Calculated properties

With DFT-r2SCAN, we obtain for Cr migration by the interstitial mechanism in SiO2 (P3221) (α-quartz, charge 0, unpaired electrons: 4) a migration barrier (along [0 0 1]) of 0.98 eV and a upper bound on the migration barrier (in all three dimensions) of 1.04 eV.
With DFT-HSE06, we obtain for interstitial S (Sᵢ) diffusion in GaAs (neutral) a migration barrier (in all three dimensions) of 0.87 eV.